Calculated properties

crystal	system	theory	remark	electron energy at which the ionization cross section peaks [eV]
gaseous ZnCl(OtBu)	name: (tert-butoxo)chlorozinc	binary-encounter-Bethe (BEB) theory on G0W0 levels//ωB97X-D3(BJ)	not checked against measurements	80
gaseous AlCl2(OiPr)	name: dichloro(isopropoxo)aluminium	binary-encounter-Bethe (BEB) theory on G0W0 levels//ωB97X-D3(BJ)	not checked against measurements	73
gaseous NEt	name: ethylnitrene	binary-encounter-Bethe (BEB) theory on G0W0 levels//ωB97X-D3(BJ)	not checked against measurements	78
gaseous SnCl3(OH)	name: trichloro(hydroxo)tin	binary-encounter-Bethe (BEB) theory on G0W0 levels//ωB97X-D3(BJ)	not checked against measurements	72
gaseous AlMe2(NHtBu)	name: (tert-butylamido)dimethylaluminium	binary-encounter-Bethe (BEB) theory on G0W0 levels//ωB97X-D3(BJ)	not checked against measurements	70
gaseous InH(NEtMe)	name: (ethylmethylamido)hydridoindium	binary-encounter-Bethe (BEB) theory on G0W0 levels//ωB97X-D3(BJ)	not checked against measurements	72
gaseous CF3	name: trifluoromethyl radical	binary-encounter-Bethe (BEB) theory on G0W0 levels//ωB97X-D3(BJ)	not checked against measurements	118
gaseous AlMe(SiMe3)	name: methyl(trimethylsilyl)aluminium	binary-encounter-Bethe (BEB) theory on G0W0 levels//ωB97X-D3(BJ)	not checked against measurements	62
gaseous InH2(NHMe)	name: dihydrido(methylamido)indium	binary-encounter-Bethe (BEB) theory on G0W0 levels//ωB97X-D3(BJ)	not checked against measurements	74
gaseous SiMe3(NH2)	name: aminotrimethylsilane	binary-encounter-Bethe (BEB) theory on G0W0 levels//ωB97X-D3(BJ)	not checked against measurements	70
gaseous CH3CF2	name: 1,1-difluoroethyl radical	binary-encounter-Bethe (BEB) theory on G0W0 levels//ωB97X-D3(BJ)	not checked against measurements	99
gaseous AlMe3(OH2)	name: aquatrimethylaluminium	binary-encounter-Bethe (BEB) theory on G0W0 levels//ωB97X-D3(BJ)	not checked against measurements	68
gaseous GaH(OMe)	name: hydrido(methoxo)gallium	binary-encounter-Bethe (BEB) theory on G0W0 levels//ωB97X-D3(BJ)	not checked against measurements	78
gaseous SiF2I	name: difluoroiodosilyl radical	binary-encounter-Bethe (BEB) theory on G0W0 levels//ωB97X-D3(BJ)	not checked against measurements	72
gaseous SeI4	name: selenium tetraiodide	binary-encounter-Bethe (BEB) theory on G0W0 levels//ωB97X-D3(BJ)	not checked against measurements	52
gaseous tBuNH2	name: tert-butylamine	binary-encounter-Bethe (BEB) theory on G0W0 levels//ωB97X-D3(BJ)	not checked against measurements	74